First-principles data

With r2SCAN+rVV10, we obtain for ordered Sn0.5Ge0.5Se2 [#12] (remark: doubtful: the gap is so narrow that the bands may be inverted) a conduction-band effective mass of 0.26 m0.
With PBEsol, we obtain for Pt2SnS2Se4 [#5] (remark: doubtful) a conduction-band effective mass of 0.67 m0.
Calculations on Na3AsSe4 [#114] with LDA yield a conduction-band effective mass of 0.47 m0.
With LDA, we obtain for an atomically thin sheet of rhombohedral boron nitride (1 monolayer) a conduction-band effective mass of 0.92 m0.